Simulation summary

orthorhombic Ag₂ClF₂ (Fddd), Se(Cl), 1 in every 6 substituted
functional: DFT-r2SCAN
substitution energy: 1.3 eV

beta-MoGe₂ (I4/mmm), Fe(Ge), 1 in every 18 substituted
functional: PET-OMat-S (machine-learned potential)
substitution energy: 1.4 eV

triclinic V₂O₅ (P-1), Re(V) (5-fold site), 1 in every 8 substituted
functional: DFT-HSE06
remark: doubtful: it includes the strain energy of another functional's geometry
substitution energy: 3.1 eV

monoclinic In₂Ga₃P₂Sb₃ (Cm), Sn(In) (next to 2 P and 2 Sb), 1 in every 6 substituted
functional: r2SCAN+D3(BJ)
remark: doubtful: it includes the strain energy of another functional's geometry
substitution energy: 1.0 eV